r²SCAN predicts that an O atom (bonded to 2 In and 2 Zn; 3.31 Å from the defect) at an O vacancy (charge +2; the missing O was bonded to 3 In and 1 Zn; nearest metals In at 2.5 Å, In at 2.6 Å, Zn at 2.7 Å, In at 2.9 Å and In at 3.4 Å) in amorphous In-Ga-Zn-O (In:Ga:Zn = 3:1:1) (remark: such values missed their lab check; a learned potential made the glass; the sign means little, as η is near 1) has a ¹⁷O quadrupolar coupling constant C_Q of -2.06 MHz and an electric-field-gradient (EFG) asymmetry η of 0.91.

rev-vdW-DF2//r²SCAN+rVV10 predicts that the reaction W(CO)6 → W(CO)5* + CO* (dissociative adsorption) on bare W(110) (1.13 nm² cell) (remark: not checked against measurements) has an energy of the product at the best site found, relative to the separated reactants of -5.39 eV.